Simulation summary

r²SCAN on r²SCAN+rVV10 geometries gives a surface Ru atom (bonded to 6 Al and 4 Ru, and to Cl of the adsorbate; 0.1 Å above the adsorbate-free surface's top heavy atom; one of 3 alike) beside reacted TaCl5 (split into Cl4Ta (on Al and Ru) and Cl (on Al and Ru)) on clean RuAl(110) (coverage 1.00 per nm²) (remark: other products may be lower) a Bader charge of Ru (ground state) of -1.44 e, a Bader charge of Ru (with the core hole, counting its charge) of -1.32 e and a range of the initial-state Ru 3d5/2 shifts over the like atoms (highest less lowest) of 0.20 eV.
r²SCAN on r²SCAN+rVV10 geometries gives a surface Ru atom (bonded to O and 9 Ru, and to Si of the adsorbate; 1.0 Å below the adsorbate-free surface's top heavy atom; one of 2 alike) beside intact adsorbed SiH3 on Ru(0001) surface with a 1/4 ML p(2×2) oxygen adlayer in hcp hollow sites (coverage 0.99 per nm²) (remark: at best metastable, as a reacted form is lower) a Bader charge of Ru (ground state) of 0.03 e, a Bader charge of Ru (with the core hole, counting its charge) of -0.26 e and a range of the initial-state Ru 3d5/2 shifts over the like atoms (highest less lowest) of 0.12 eV.
r²SCAN on r²SCAN+rVV10 geometries gives a Ru atom (bonded to 10 C, and to In of the surface) of intact adsorbed RuCp2 on clean amorphous InGaZnO4 (coverage 0.86 per nm²) (remark: one small patch, and a learned potential made the glass; a bond of the surface opens) a Bader charge of Ru (ground state) of 0.51 e, a Bader charge of Ru (with the core hole, counting its charge) of 0.29 e and an adsorbate's gain of Bader electrons with the core hole (which overstates the charge transfer) of 0.22.
DFT-r2SCAN gives ruthenium diffusing interstitially in nickel monosilicide (No. 62) (axes b < a < c) a Bader charge of Ru (in the lowest state) of -1.18 e, a magnetic moment of Ru (in the lowest state) of 0.0 μB, a relaxation volume (in the lowest state) of 18.1 Å³, a shortest Ru-Si distance (in the lowest state) of 2.31 Å and a shortest Ru-Ni distance (in the lowest state) of 2.66 Å.
DFT-r2SCAN predicts that Ru_i in amorphous Ta2O5 (charge 0, mean over cells) (remark: a learned potential made the glass) has a Bader charge of Ru (at the start of migration) of 0.61 e, a net spin moment (at the start of migration) of 0 μB, a distance from Ru to its nearest atom (at the start of migration) of 2.03 Å and a strain energy of the glass (at the start of migration) of 2.49 eV.